RhPdP in P4/nmm; SevenNet-l3i5 (machine-learned potential); elastic stiffness c44 18.95 GPa; Poisson's ratio νH in the Hill approximation 0.419; speed of sound (longitudinal, polycrystalline) 5.042 km/s; transverse elastic wave velocity in the polycrystal 1.883 km/s; θD from elastic constants 260.0 K
FeCuSbAsS6 in R3, No. 146; r²SCAN-L; DOS near EF (about ±0.2 eV) 0.480 states/eV per atom; spin polarization near the Fermi level -6.08 %; largest on-site spin moment 0.593 μ_B